DFT results

Task: estimate the DFT (r2SCAN) result for the (001) surface of AgBi3O2(PO4)2 (P1) (ending in Ag over O and, on the other side, ending in O over BiO).
Answer: average surface energy of the two slab faces 0.61 J m-2, E_CBM − E_SS (lowest unoccupied surface state) 0.41 eV and average isotropic surface stress (positive = tensile) -0.2 N/m

Task: estimate the DFT (r2SCAN) result for SrIr2(111) (Fd-3m) (Ir-terminated, with Sr beneath and, on the other side, Sr-terminated, with 3 Ir beneath).
Answer: average surface energy of the two slab faces 1.35 J m-2 and average isotropic surface stress (positive = tensile) 2.4 N/m